Simulation summary

Crystal, Symmetry, Theory, Remark, Mixing enthalpy with respect to P3̄m1 Hf₃NbAl₂ and P3̄m1 Hf₃TaAl₂ [meV atom⁻¹]
Hf₆TaNbAl₄, "C2/m, no. 12", rev-vdW-DF2, doubtful: it includes the strain energy of another functional's geometry, 0.052